{"compound": "Mg2PtAg", "space_group": "Pmmm", "method": "MS-PBEl", "computed band gap [eV]": 0.00}
{"compound": "CsNbO3", "space_group": "R3m", "system": "on the lattice of TlNbO3", "method": "HSE12", "computed band gap [eV]": 4.66}
{"compound": "Pb3HgSTe3", "space_group": "R3m", "method": "HSE", "computed band gap [eV]": 0.49}
{"compound": "LaNi2Ge", "space_group": "R-3m", "method": "r²SCAN", "computed band gap [eV]": 0.00}
{"compound": "TaRhAgCu", "space_group": "F-43m", "method": "GGA-PBEsol", "computed band gap [eV]": 0.00}
{"compound": "KAsS2", "space_group": "P-3m1", "method": "HSE", "computed band gap [eV]": 1.36}
{"compound": "CSi11", "space_group": "P3m1", "method": "HLE17", "computed band gap [eV]": 0.00}
{"compound": "HgMg3Se3Te", "space_group": "P3m1", "system": "-1.2% biaxial strain in the (11-20) plane", "method": "B3LYP+SOC", "computed band gap [eV]": 1.26}
{"compound": "TaPtCoAl", "space_group": "P4mm", "method": "GGA-PBEsol", "computed band gap [eV]": 0.00}
{"compound": "Sr2CdBiSb", "space_group": "Cmc21", "method": "HSE", "computed band gap [eV]": 0.75}
{"compound": "Ge5SSe3Te", "space_group": "R3m", "system": "-0.5% biaxial strain in the (0001) plane", "method": "HSEsol", "computed band gap [eV]": 0.40}
{"compound": "Ag5Si", "space_group": "Amm2", "method": "AM05", "computed band gap [eV]": 0.00}
{"compound": "ordered Mg0.875Cd0.125O", "space_group": "Pmmm", "system": "on the lattice of Mg7ZnO8", "method": "DD-r²SCANH", "computed band gap [eV]": 6.67}
{"compound": "CaNbOsGa", "space_group": "F-43m", "method": "WC", "computed band gap [eV]": 0.69}
{"compound": "ScZrNi4Ga2", "space_group": "P-6m2", "system": "on the lattice of LaZrNi4Ga2", "method": "HSE", "computed band gap [eV]": 0.00}
{"compound": "LiBiF6 (lithium hexafluorobismuthate)", "space_group": "P312", "method": "HSE", "computed band gap [eV]": 5.29}
{"compound": "SrKTlO2", "space_group": "C2/m", "method": "evGW0@r²SCAN", "computed band gap [eV]": 3.20}
{"compound": "Mg2AsP7", "space_group": "P1", "system": "+2% biaxial strain in the (001) plane, other dimensions held", "method": "GGA-PBEsol", "computed band gap [eV]": 0.37}
{"compound": "BaAl2H2", "space_group": "P-3m1", "system": "on the lattice of BaGa2H2", "method": "HSE", "computed band gap [eV]": 0.00}
{"compound": "NaIn3P2Te2", "space_group": "P-4m2", "method": "HISS+SOC", "computed band gap [eV]": 1.48}
{"compound": "HfVI6", "space_group": "C2/m", "system": "+0.75% biaxial strain in the (0001) plane", "method": "HSEsol", "computed band gap [eV]": 2.36}
{"compound": "SnTe2", "space_group": "Fdd2", "method": "HSE", "computed band gap [eV]": 1.61}
{"compound": "InSiO3", "space_group": "P-31m", "method": "HLE16", "computed band gap [eV]": 2.56}
{"compound": "CsRbAlGaS4", "space_group": "C2", "method": "r²SCAN", "computed band gap [eV]": 3.68}